DFT results

initially bare ZrN(100), after replacing 2.4 N per nm² by O, reaction N(surface) + 1/2 O2(g) → O(surface) + 1/2 N2(g), 0.84 nm² cell by r²SCAN+rVV10 (remark: not checked against measurements) => average reaction energy from zero to this coverage -1.82 eV
CO2 adsorbed on hydroxylated β-Ga2O3(010), with 5.8 terminal OH and 5.8 bridging OH per nm², coverage 0.73 per nm², intact by r²SCAN+rVV10 => deformation energy of the surface 0.02 eV, adsorbate deformation energy 0.00 eV, adsorbate-surface interaction energy E_int at the adsorbed geometry -0.44 eV, dispersion component of the adsorption energy from the nonlocal correlation functional -0.20 eV, adsorption-induced change in zero-point energy 0.02 eV, largest harmonic wavenumber of the adsorbed species 2403 cm⁻¹